{"formula": "AsGaIn4Sb4", "sg": "No. 160", "case": "under an applied pressure of 1.5 GPa", "xc": "DFT (LDA)", "calculated bandgap [eV]": 0.00}
{"formula": "NbPt2S3Se3", "sg": "No. 156", "xc": "rVV10", "calculated bandgap [eV]": 0.00}